aqueous reaction of HF with the Ga-silicate model cluster [Ga(OH)3-OSi(OH)3]⁻ to break the Ga-O bond, 3 further explicit waters, etchant at 1 mol/L, a path on which the metal first binds the new group by r²SCAN-D4/SMD//B3LYP-D4 (remark: this method missed its lab check; the change with temperature is unreliable; the metal has fewer neighbors than in many solids, so may react far more easily than its film; the metal may hold too few waters; ωB97M-V's barriers on metals are below measured ones; forms with a further bridge, which can be much lower, were left out) → log10 of the Eyring rate constant per bond (s⁻¹) at 80 °C and 1 M etchant 6.2
aqueous oxidation of the Si-H bond of Si(SiH3)(CH3)(OH)-H (a cluster model of silicon with carbon) by H2O2, 3 further explicit waters, etchant at 1 mol/L, multistep oxidation by PBE0-D3(BJ)/SMD//B3LYP-D4 (remark: this method missed its lab check; the change with temperature is unreliable) → log10 of the Eyring rate constant per bond (s⁻¹) at 80 °C and 1 M etchant -4.3
aqueous cleavage of the Si-Si bond of Si(AsH2)(SiH3)(OH)-SiH3 (a cluster model of silicon with arsenic) by OH⁻, 3 further explicit waters, etchant at 1 mol/L, associative path by ωB97M-V/C-PCM//B3LYP-D4 (remark: this method missed its lab check; the change with temperature is unreliable) → log10 of the Eyring rate constant per bond (s⁻¹) at 80 °C and 1 M etchant 5.2
the aqueous cleavage of the Si-Si bond of SiH2(SiH3)-SiH3 (a cluster model of silicon) by HF2⁻, 3 further explicit waters, etchant at 1 mol/L, associative path by PBE0-D3(BJ)/SMD//B3LYP-D4 (remark: this method missed its lab check; the change with temperature is unreliable; rough, as its top isn't a saddle) → log10 of the Eyring rate constant per bond (s⁻¹) at 80 °C and 1 M etchant -5.7
Si-O hydrolysis aided by H2PO4⁻ (aqueous, SiO2 modeled as the cluster SiF3-OSi(OH)3), 3 further explicit waters, etchant at 1 mol/L, associative path by LC-ωPBE-D3(BJ)/SMD//B3LYP-D4 (remark: this method missed its lab check; the change with temperature is unreliable; a lower path may exist) → log10 of the Eyring rate constant per bond (s⁻¹) at 80 °C and 1 M etchant 5.7, log10 of the Eyring rate constant per bond (s⁻¹) at 160 °C and 1 M etchant 6.9
aqueous oxidation of the Si-H bond of Si(OSiH3)3-H (a cluster model of silicon's native oxide) by HO2⁻, 3 further explicit waters, etchant at 1 mol/L, multistep oxidation by LC-ωPBE-D3(BJ)/SMD//B3LYP-D4 (remark: this method missed its lab check; the change with temperature is unreliable) → log10 of the Eyring rate constant per bond (s⁻¹) at 80 °C and 1 M etchant -1.8
splitting of the germanium–hydrogen bond of Ge(GeH3)2(SiH3)–H (a cluster mimicking SiGe) by the HF2⁻ anion in water, 3 further explicit waters, etchant at 1 mol/L, direct path with no adduct by LC-ωPBE-D3(BJ)/SMD//B3LYP-D4 (remark: this method missed its lab check; the change with temperature is unreliable; ωB97M-V's barriers for Ge and SiGe are far above those from measured etch rates) → log10 of the Eyring rate constant per bond (s⁻¹) at 80 °C and 1 M etchant -9.7
aqueous cleavage of the Ge-F bond of [GeF5-F]²⁻ by acid hydrolysis with H3O⁺, 3 further explicit waters, etchant at 1 mol/L, dissociative path by r²SCAN-D4/SMD//B3LYP-D4 (remark: this method missed its lab check; the change with temperature is unreliable) → log10 of the Eyring rate constant per bond (s⁻¹) at 80 °C and 1 M etchant 2.4, log10 of the Eyring rate constant per bond (s⁻¹) at 160 °C and 1 M etchant 2.6
Si-Si bond cleavage in Si(SiH3)2F-SiH3 (a cluster model of silicon) by HF2⁻ in aqueous solution, 3 further explicit waters, etchant at 1 mol/L, associative path by r²SCAN-D4/SMD//B3LYP-D4 (remark: this method missed its lab check; the change with temperature is unreliable; B3LYP-D4 and ωB97M-V disagree, so the saddle may be misplaced) → log10 of the Eyring rate constant per bond (s⁻¹) at 80 °C and 1 M etchant 0.4
SiF3-OSi(NH2)3 + F⁻ reaction in water (Si–O cleavage, silicon oxynitride cluster model), 3 further explicit waters, etchant at 1 mol/L, associative path by r²SCAN-D4/SMD//B3LYP-D4 (remark: this method missed its lab check; the change with temperature is unreliable) → log10 of the Eyring rate constant per bond (s⁻¹) at 80 °C and 1 M etchant 6.3
the aqueous cleavage of the Ge-Ge bond of Ge(GeH3)2(OH)-GeH3 (a cluster model of germanium) by HF2⁻, 3 further explicit waters, etchant at 1 mol/L, direct path with no adduct by r²SCAN-D4/SMD//B3LYP-D4 (remark: this method missed its lab check; the change with temperature is unreliable; ωB97M-V's barriers for Ge and SiGe are far above those from measured etch rates) → log10 of the Eyring rate constant per bond (s⁻¹) at 80 °C and 1 M etchant -5.9
the aqueous cleavage of the Ge-O bond of Ge(OH)2F-OSiH3 (a cluster model of SiGe's oxide) by HF2⁻, 3 further explicit waters, etchant at 1 mol/L, associative path by PBE0-D3(BJ)/SMD//B3LYP-D4 (remark: this method missed its lab check; the change with temperature is unreliable) → log10 of the Eyring rate constant per bond (s⁻¹) at 80 °C and 1 M etchant 7.5